First-principles data

* gallium zinc oxide (amorphous, 2 Ga per 1 Zn), Zn atom (bonded to 4 O; 3.29 Å from the defect) at interstitial H (charge -1; as H on metal; nearest metals Ga at 1.5 Å, Ga at 2.6 Å, Ga at 2.8 Å, Ga at 3.1 Å and Zn at 3.1 Å): r2SCAN (remark: not checked against measurements; a learned potential made the glass; usually not the lowest form at this charge; includes a lasting rearrangement of the glass; without the cell's charged background, about 0.2 eV higher per unit of positive charge; with the core hole its sign may differ) Zn 1s binding energy shift in the initial-state approximation, relative to the Zn mean in the pristine film -0.05 eV, initial-state Zn 1s core-level binding energy shift relative to the same atom in the defect-free structure 0.11 eV
* gallium zinc oxide (amorphous, 1 Ga per 2 Zn), Zn atom (bonded to 4 O; 3.91 Å from the defect) (the lower in shift of 2 such) at an O vacancy (charge +2; the missing O was bonded to 1 Ga and 3 Zn; nearest metals Ga at 2.1 Å, Zn at 2.3 Å, Zn at 2.4 Å, Zn at 2.5 Å and Zn at 3.2 Å): r2SCAN (remark: not checked against measurements; a learned potential made the glass; without the cell's charged background, about 0.2 eV higher per unit of positive charge; with the core hole its sign may differ) Zn 1s binding energy shift in the initial-state approximation, relative to the Zn mean in the pristine film 0.04 eV, initial-state Zn 1s core-level binding energy shift relative to the same atom in the defect-free structure 0.14 eV
* amorphous oxide with a metal composition of In:Ga:Zn = 2:1:3, Zn atom (bonded to 4 O; 3.94 Å from the defect) at an O vacancy holding one H (charge -1; as H on metal; the missing O was bonded to 1 In, 1 Ga and 1 Zn; nearest metals Zn at 1.7 Å, Ga at 1.7 Å, In at 2.3 Å, In at 2.8 Å and Zn at 3.2 Å): r2SCAN (remark: not checked against measurements; a learned potential made the glass; it may ionize in a larger cell; metals trap two of the electrons, and in HSE06 such forms are almost never as stable as charge +1; without the cell's charged background, about 0.2 eV higher per unit of positive charge; with the core hole its sign may differ) Zn 1s binding energy shift in the initial-state approximation, relative to the Zn mean in the pristine film -0.22 eV, initial-state Zn 1s core-level binding energy shift relative to the same atom in the defect-free structure -0.10 eV
* amorphous oxide with a metal composition of In:Ga:Zn = 2:1:2, Zn atom (bonded to 4 O; 3.98 Å from the defect) at an O vacancy holding one H (charge +1; as H on metal; the missing O was bonded to 2 In and 1 Ga; nearest metals In at 2.0 Å, Ga at 2.0 Å, In at 2.1 Å, Ga at 3.2 Å and Zn at 3.6 Å): r2SCAN (remark: not checked against measurements; a learned potential made the glass; includes a lasting rearrangement of the glass; without the cell's charged background, about 0.2 eV higher per unit of positive charge; with the core hole its sign may differ) Zn 1s binding energy shift in the initial-state approximation, relative to the Zn mean in the pristine film -0.07 eV, initial-state Zn 1s core-level binding energy shift relative to the same atom in the defect-free structure 0.04 eV
* indium zinc oxide (amorphous, 1 In per 5 Zn), Zn atom (bonded to 4 O; 3.40 Å from the defect) at an O vacancy (charge +2; the missing O was bonded to 2 In and 2 Zn; nearest metals In at 2.4 Å, In at 2.5 Å, Zn at 2.6 Å, Zn at 2.6 Å and Zn at 3.4 Å): r2SCAN (remark: not checked against measurements; a learned potential made the glass; without the cell's charged background, about 0.2 eV higher per unit of positive charge; with the core hole its sign may differ) Zn 1s binding energy shift in the initial-state approximation, relative to the Zn mean in the pristine film 0.04 eV, initial-state Zn 1s core-level binding energy shift relative to the same atom in the defect-free structure -0.05 eV
* amorphous InGaZnO$_{4}$ cooled from the melt at 270 K/ps, Zn atom (bonded to 4 O; 2.63 Å from the defect) at an O vacancy with one H 3.6 Å away (charge -1; as H on metal; the missing O was bonded to 2 In and 1 Ga; the metals nearest to the vacant site are Zn at 1.5 Å, In at 1.9 Å, Zn at 2.1 Å, Zn at 2.6 Å and Ga at 3.0 Å): r2SCAN (remark: not checked against measurements; a learned potential made the glass; metals trap two of the electrons, and in HSE06 such forms are almost never as stable as charge +1; includes a lasting rearrangement of the glass; without the cell's charged background, about 0.2 eV higher per unit of positive charge; with the core hole its sign may differ) Zn 1s binding energy shift in the initial-state approximation, relative to the Zn mean in the pristine film 0.40 eV, initial-state Zn 1s core-level binding energy shift relative to the same atom in the defect-free structure 0.34 eV
* amorphous oxide with a metal composition of In:Ga:Zn = 1:3:6, Zn atom (with a share of the trapped electrons; neighbours O at 1.97, 2.09 and 2.21 Å; nearest metal Ga at 2.55 Å; 1.3 Å from the defect) at an O vacancy with one H 2.5 Å away (charge -1; as H on metal; the missing O was bonded to 1 Ga and 2 Zn; the metals nearest to the vacant site are Zn at 1.3 Å, Ga at 1.7 Å, Ga at 2.8 Å, Zn at 2.9 Å and Zn at 3.4 Å): r2SCAN (remark: not checked against measurements; a learned potential made the glass; metals trap two of the electrons, and in HSE06 such forms are almost never as stable as charge +1; without the cell's charged background, about 0.2 eV higher per unit of positive charge; with the core hole its sign may differ) Zn 1s binding energy shift in the initial-state approximation, relative to the Zn mean in the pristine film 0.65 eV, initial-state Zn 1s core-level binding energy shift relative to the same atom in the defect-free structure 0.92 eV
* amorphous In-Zn oxide (In:Zn = 1:3), Zn atom (bonded to 4 O; 3.08 Å from the defect) at interstitial H (charge +1; as a hydroxyl; nearest metals Zn at 2.3 Å, Zn at 2.5 Å, In at 2.8 Å, In at 2.8 Å and In at 3.0 Å): r2SCAN (remark: not checked against measurements; a learned potential made the glass; includes a lasting rearrangement of the glass; without the cell's charged background, about 0.2 eV higher per unit of positive charge; with the core hole its sign may differ) Zn 1s binding energy shift in the initial-state approximation, relative to the Zn mean in the pristine film 0.15 eV, initial-state Zn 1s core-level binding energy shift relative to the same atom in the defect-free structure -0.08 eV
* amorphous oxide with a metal composition of In:Ga:Zn = 5:1:6, Zn atom (bonded to 4 O; 2.63 Å from the defect) at interstitial H (charge -1; as a hydroxyl; nearest metals Zn at 2.6 Å, In at 2.7 Å, Ga at 2.8 Å, Zn at 2.8 Å and In at 2.8 Å): r2SCAN (remark: not checked against measurements; a learned potential made the glass; it may ionize in a larger cell; metals trap two of the electrons, and in HSE06 such forms are almost never as stable as charge +1; without the cell's charged background, about 0.2 eV higher per unit of positive charge; with the core hole its sign may differ) Zn 1s binding energy shift in the initial-state approximation, relative to the Zn mean in the pristine film -0.04 eV, initial-state Zn 1s core-level binding energy shift relative to the same atom in the defect-free structure -0.26 eV
* amorphous Ga-Zn oxide (Ga:Zn = 1:5), Zn atom (bonded to 5 O; 3.95 Å from the defect) at an O vacancy holding one H (charge -1; as H on metal; the missing O was bonded to 2 Ga and 1 Zn; nearest metals Ga at 1.6 Å, Zn at 2.0 Å, Ga at 2.9 Å, Zn at 3.0 Å and Zn at 3.3 Å): r2SCAN (remark: not checked against measurements; a learned potential made the glass; metals trap two of the electrons, and in HSE06 such forms are almost never as stable as charge +1; without the cell's charged background, about 0.2 eV higher per unit of positive charge; with the core hole its sign may differ) Zn 1s binding energy shift in the initial-state approximation, relative to the Zn mean in the pristine film -0.08 eV, initial-state Zn 1s core-level binding energy shift relative to the same atom in the defect-free structure 0.05 eV
* indium zinc oxide (amorphous, 1 In per 2 Zn), Zn atom (bonded to 4 O; 3.19 Å from the defect) at interstitial H (charge -1; as H on metal; nearest metals Zn at 1.8 Å, In at 2.0 Å, Zn at 2.8 Å, Zn at 3.0 Å and In at 3.0 Å): r2SCAN (remark: not checked against measurements; a learned potential made the glass; usually not the lowest form at this charge; without the cell's charged background, about 0.2 eV higher per unit of positive charge; with the core hole its sign may differ) Zn 1s binding energy shift in the initial-state approximation, relative to the Zn mean in the pristine film -0.03 eV, initial-state Zn 1s core-level binding energy shift relative to the same atom in the defect-free structure -0.01 eV
* indium zinc oxide (amorphous, 2 In per 1 Zn), Zn atom (bonded to 3 O; to 4 O without the defect; 1.99 Å from the defect) at an O vacancy with one H 2.8 Å away (charge -1; as H on metal; the missing O was bonded to 3 In; the metals nearest to the vacant site are In at 1.4 Å, Zn at 2.0 Å, Zn at 2.4 Å, In at 2.5 Å and Zn at 3.2 Å): r2SCAN (remark: not checked against measurements; a learned potential made the glass; the structure isn't a minimum in HSE06; it may ionize in a larger cell; metals trap two of the electrons, and in HSE06 such forms are almost never as stable as charge +1; without the cell's charged background, about 0.2 eV higher per unit of positive charge; with the core hole its sign may differ) Zn 1s binding energy shift in the initial-state approximation, relative to the Zn mean in the pristine film 0.64 eV, initial-state Zn 1s core-level binding energy shift relative to the same atom in the defect-free structure 0.76 eV
* amorphous In-Ga-Zn oxide (In:Ga:Zn = 1:1:4), Zn atom (bonded to 4 O; 3.79 Å from the defect) at interstitial H (charge +1; as a hydroxyl; nearest metals Zn at 2.3 Å, Ga at 2.4 Å, Zn at 2.5 Å, Ga at 2.6 Å and Zn at 3.1 Å): r2SCAN (remark: not checked against measurements; a learned potential made the glass; includes a lasting rearrangement of the glass; without the cell's charged background, about 0.2 eV higher per unit of positive charge; with the core hole its sign may differ) Zn 1s binding energy shift in the initial-state approximation, relative to the Zn mean in the pristine film 0.57 eV, initial-state Zn 1s core-level binding energy shift relative to the same atom in the defect-free structure 0.14 eV
* amorphous In-Ga-Zn oxide (In:Ga:Zn = 5:1:3), Zn atom (bonded to 3 O and 1 H; to 4 O without the defect; 1.78 Å from the defect) at an O vacancy with one H 3.8 Å away (charge -1; as H on metal; the missing O was bonded to 1 Ga and 2 Zn; the metals nearest to the vacant site are In at 1.6 Å, In at 1.8 Å, Zn at 1.9 Å, Zn at 3.5 Å and In at 3.6 Å): r2SCAN (remark: not checked against measurements; a learned potential made the glass; it may ionize in a larger cell; metals trap two of the electrons, and in HSE06 such forms are almost never as stable as charge +1; without the cell's charged background, about 0.2 eV higher per unit of positive charge; with the core hole its sign may differ) Zn 1s binding energy shift in the initial-state approximation, relative to the Zn mean in the pristine film 0.60 eV, initial-state Zn 1s core-level binding energy shift relative to the same atom in the defect-free structure 0.75 eV
* amorphous In-Zn oxide (In:Zn = 5:1), Zn atom (bonded to 5 O; to 4 O without the defect; 3.32 Å from the defect) at interstitial H (charge -1; as a hydroxyl; nearest metals In at 2.7 Å, In at 2.7 Å, In at 2.9 Å, In at 3.3 Å and In at 3.3 Å): r2SCAN (remark: not checked against measurements; a learned potential made the glass; metals trap two of the electrons, and in HSE06 such forms are almost never as stable as charge +1; includes a lasting rearrangement of the glass; without the cell's charged background, about 0.2 eV higher per unit of positive charge; with the core hole its sign may differ) Zn 1s binding energy shift in the initial-state approximation, relative to the Zn mean in the pristine film -0.30 eV, initial-state Zn 1s core-level binding energy shift relative to the same atom in the defect-free structure -0.22 eV
* amorphous oxide with a metal composition of In:Ga:Zn = 3:1:1, Zn atom (bonded to 4 O; 3.94 Å from the defect) at an O vacancy with one H 4.0 Å away (charge -1; as H on metal; the missing O was bonded to 2 In and 2 Zn; the metals nearest to the vacant site are Ga at 1.6 Å, In at 1.6 Å, Zn at 2.1 Å, Ga at 3.2 Å and Zn at 3.4 Å): r2SCAN (remark: not checked against measurements; a learned potential made the glass; it may ionize in a larger cell; metals trap two of the electrons, and in HSE06 such forms are almost never as stable as charge +1; without the cell's charged background, about 0.2 eV higher per unit of positive charge; with the core hole its sign may differ) Zn 1s binding energy shift in the initial-state approximation, relative to the Zn mean in the pristine film 0.08 eV, initial-state Zn 1s core-level binding energy shift relative to the same atom in the defect-free structure -0.08 eV
* amorphous oxide with a metal composition of In:Ga:Zn = 1:2:1, Zn atom (with a share of the trapped electrons; neighbours O at 1.92, 2.07 and 2.34 Å; nearest metal In at 2.53 Å; 4.04 Å from the defect) at interstitial H (charge -1; as a hydroxyl; nearest metals Zn at 2.3 Å, Zn at 2.4 Å, Ga at 2.6 Å, Zn at 2.8 Å and Ga at 3.1 Å): r2SCAN (remark: not checked against measurements; a learned potential made the glass; metals trap two of the electrons, and in HSE06 such forms are almost never as stable as charge +1; without the cell's charged background, about 0.2 eV higher per unit of positive charge; with the core hole its sign may differ) Zn 1s binding energy shift in the initial-state approximation, relative to the Zn mean in the pristine film 0.91 eV, initial-state Zn 1s core-level binding energy shift relative to the same atom in the defect-free structure 0.07 eV
* amorphous oxide with a metal composition of In:Ga:Zn = 3:1:2, Zn atom (bonded to 5 O; 3.51 Å from the defect) at an O vacancy with one H 2.8 Å away (charge -1; as H on metal; the missing O was bonded to 1 In, 1 Ga and 2 Zn; the metals nearest to the vacant site are Ga at 1.5 Å, In at 1.8 Å, Zn at 2.7 Å, Zn at 2.9 Å and Zn at 3.0 Å): r2SCAN (remark: not checked against measurements; a learned potential made the glass; it may ionize in a larger cell; metals trap two of the electrons, and in HSE06 such forms are almost never as stable as charge +1; without the cell's charged background, about 0.2 eV higher per unit of positive charge; with the core hole its sign may differ) Zn 1s binding energy shift in the initial-state approximation, relative to the Zn mean in the pristine film -0.56 eV, initial-state Zn 1s core-level binding energy shift relative to the same atom in the defect-free structure -0.17 eV